{"formula": "gaseous RhF(CO)3⁺", "case": "doublet, cation of: tricarbonylfluororhodium", "xc": "ωB97X-D3(BJ)", "max. bond angle C-Rh-F [degrees]": 180}